Calculated properties

Calculations on the reaction O-SiH(NMe2)2* + H2O → O-Si(NMe2)2(OH)* + H2 (co-reactant's ligand exchange; following O-H* + SiH(NMe2)3 → O-SiH(NMe2)2* + HNMe2; the grafted Si is bonded to one O of the surface) on α-cristobalite SiO2(101) with 4.9 single silanols per nm² (1.63 nm² cell) with HSE06-D3(BJ)//r²SCAN+rVV10 yield a slab ε_LUMO referenced to the vacuum level (after the step, any evolved gas removed) of -0.90 eV. With r²SCAN+rVV10, we obtain for the etch step (*Si)3Si(CH3) + HF(g) + HF(g) → (*Si)3SiF + CH4(g) + HF(g) (HF replacing CH3, with a second HF as the proton's relay) on CH3-functionalized silicon (111) with a single Si-CH3 bond at each outermost atom (lateral cell size: 1.15 nm²) (remark: its k-points omit Γ, so the gap may be too wide) a position of the slab's lowest empty electronic level after the step and loss of any gaseous product (vacuum level set to zero) of -2.92 eV. With HSE06-D3(BJ)//r²SCAN+rVV10, we obtain for the etch step (*Ge)GeCl3 + HF(g) + H2O(g) → *GeH + GeCl3F(g) + H2O(g) (HF breaking the last Ge-Ge back bond, with H2O as the proton's relay) on Ge(111) surface with each topmost Ge atom bonded to one H atom (lateral cell size: 1.25 nm²) (remark: its k-points omit Γ, so the gap may be too wide) a position of the slab's lowest empty electronic level after the step and loss of any gaseous product (vacuum level set to zero) of -3.04 eV.